r2SCAN meta-GGA gives the (001) surface of IrLa2Mg4Pd (Amm2, no. 38) (terminated by half a plane of La over La, 2 Mg and Pd) a workfunction of 2.54 eV.
r2SCAN meta-GGA gives the (111) surface of A15 IrTi3 (terminated by Ir over 3 Ti) a workfunction of 3.69 eV.
r2SCAN meta-GGA gives the (0001) surface of α-calcium digermanide (terminated by Ca over Ge) a workfunction of 3.60 eV.
r2SCAN meta-GGA predicts that the (100) surface of In7Pt3 (Im-3m, no. 229) (terminated by Pt4In4 over PtIn4) has a workfunction of 4.37 eV.
r2SCAN meta-GGA predicts that the (112) surface of La2Ni4Sb3Sn (P-4m2, no. 115) (terminated by NiSb over La2Ni2SnSb) has a workfunction of 3.97 eV.
r2SCAN meta-GGA predicts that the (121) surface of D1a MoNi4 (terminated by MoNi4 over MoNi4) has a workfunction of 5.04 eV.
r2SCAN+rVV10 gives the (01-12) surface of Bi8Se3 (R-3m, no. 166) (terminated by half a plane of Se over Bi) a workfunction of 4.21 eV.
r2SCAN meta-GGA gives the (110) surface of Mg4P6Rh7 (Im-3m, no. 229) (terminated by 2 Rh over 2 P) a workfunction of 4.57 eV.
r2SCAN meta-GGA gives the (001) surface of CCo2PSc (Cmcm, no. 63) (terminated by half a plane of ScP over Co) a workfunction of 3.49 eV.
r2SCAN meta-GGA predicts that the (101) surface of AgCu2MnSe4 (I-42m, no. 121) (terminated by Ag over Se) has a workfunction of 5.48 eV.
r2SCAN meta-GGA predicts that the (110) surface of A15 vanadium-gallium (terminated by half a plane of V over 2 Ga) has a workfunction of 4.15 eV.
r2SCAN meta-GGA predicts that the (100) surface of A15 SbV3 (terminated by V2Sb over V) has a workfunction of 4.00 eV.
r2SCAN meta-GGA predicts that the (210) surface of GaPtSc (Pnma, no. 62) (terminated by Pt over Sc) has a workfunction of 3.95 eV.
r2SCAN meta-GGA predicts that the (210) surface of B2FeRh5Sc2 (P4/mbm, no. 127) (terminated by Sc over 2 Rh (out of FeRh3) and Sc) has a workfunction of 4.23 eV.
r2SCAN meta-GGA gives the (110) surface of NiCu3 (Cmmm) (ending in 2 Cu over NiCu) a workfunction of 4.90 eV.
r2SCAN meta-GGA gives the (210) surface of BHf4N3 (Pm-3m, no. 221) (terminated by Hf2BN over Hf2N2) a workfunction of 3.25 eV.